Computed values

Formula & Symmetry & Case & Method & Remark & Result \\
\hline
Ag1 Ba2 Li1 P2 & No. 187 & - & DFT-r2SCAN & - & hole effective mass (harmonic mean over directions) 0.179 m_0; shear modulus (VRH average) 33.55 GPa; Young's modulus (Voigt–Reuss–Hill average) 81.83 GPa; C11 102.3 GPa; C12 26.61 GPa \\
NaAg2AlF6 & Fm-3m & - & DFT-PBEsol & - & conduction-band effective mass 0.45 m_0 \\
Ba2 La1 Nb1 O6 & No. 12 & applied [010]–[100] shear of +1.5% & DFT-r2SCAN & - & E_strain 0.322 meV atom⁻¹; shear stress σ_s 0.439 GPa \\
Al1 Co8 Nb1 Ti2 & No. 69 & - & r2SCAN+rVV10 & - & density of states N(E) averaged over approximately E_F ± 0.4 eV 0.872 states/eV per atom \\
C6 Cs1 Cu3 K2 & No. 12 & - & optB88-vdW & - & calculated band gap E_g 1.90 eV \\
Fe2 Sn1 & No. 194 & - & DFT-PBEsol & - & heat of formation 0.18 eV atom⁻¹ \\
La1 Pd1 Sr3 & No. 107 & - & DFT-PBEsol & - & wavenumber of the lowest-lying optical phonon at the Brillouin zone centre (negative if imaginary) 56.95 cm-1 \\
Ta4ZnTlC2 & P-6m2 & - & vdW-DF & doubtful: it includes the strain energy of another functional's geometry & heat of formation -0.30 eV atom⁻¹ \\
Mo7 W5 & No. 10 & (001) in-plane biaxial strain of -1% & DFT-r2SCAN & doubtful & refractive index n (λ = 589 nm) 3.805 \\
BaBi2Al2O7 & R32 & - & SCAN+rVV10 & - & calculated band gap E_g 3.75 eV \\
Fe1 Sn2 & No. 70 & - & DFT-PBEsol & doubtful: the average over energy may be far from the value at the Fermi level itself, and can even change the other way & density of states N(E) averaged over approximately E_F ± 0.4 eV 0.741 states/eV per atom \\
Sn2 Te5 & No. 12 & - & DFT-r2SCAN & - & heat of formation -0.10 eV atom⁻¹ \\